First-principles data

According to r2SCAN+rVV10 on rescaled rev-vdW-DF2 geometries, outward diffusion of H at the Si-terminated ZrSi2(021) surface (axes c < a < b, 1.6 H atoms/nm², from its most stable site 2.58 to 5.16 Å deep to that up to 2.58 Å deep) (remark: not checked against measurements) has an overall energy barrier without zero-point correction of 0.26 eV.
At the rev-vdW-DF2 level, an ordered monolayer of the phosphonic acid C10H6F17O3P (R-PO(OH)2 → RPO3H* + H*, R = 1H,1H,2H,2H-perfluorodecyl, H* on a surface anion) on clean (100) facet of MgO (3.79 molecules per nm², 2 per cell) (remark: not checked against measurements; protons moved, so the layer isn't quite the equation's product; the molecules pull a cation off the surface, and may etch it) shows a SAM formation energy per molecule vs the unfunctionalized surface and gas-phase precursor (negative if exothermic) of -3.10 eV and an areal reaction energy ΔE/A (uncoated surface and gas as reference, ΔE < 0 favorable) of -11.7 eV/nm².